Calculated properties

When BiAc2Sb (space group R-3m) is calculated with hybrid DFT (HSE06), the calculated bandgap energy is 0.00 eV.
When CrNaCl3 (space group Cc) (transition: Curie) is calculated with r²SCAN+rVV10 fit to orders, the Weiss constant from a fit to ordered spin states is 249 K.
When CrTl3Br4Cl (space group C2/c) is calculated with r²SCAN+U+rVV10, the cell volume per atom is 29.9 Å³ per atom.
When TiRbBr3 (space group P6_3/mmc) is calculated with DFT (r2SCAN), the enthalpy of formation is -1.66 eV/atom.